K-[Al]-CHA zeolite with 2 Ge | r2SCAN-D4 | N2 binding energy 27.3 kJ/mol | CO2 binding energy 45.9 kJ/mol | maximum diameter of a sphere that can diffuse through 3.6 Å